First-principles data

Task: estimate the r²SCAN on r²SCAN+rVV10 geometries result for a free-standing (100) film of 6 cation layers cut from polar orthorhombic (Pca21) Hf0.5Zr0.5O2 (polar axis c, Hf and Zr in alternate planes, 1×2 cell, bare, doped with 2 Ga for Hf and 1 O vacancy per 51 Å² cell, dopants in the middle layers) (remark: not checked against measurements; the doped film is only metastable; its sign can depend on which middle layer the dopants took).
Answer: change on doping in the vacuum-level step (face with the higher vacuum level before doping minus face with the lower vacuum level before doping) 0.67 eV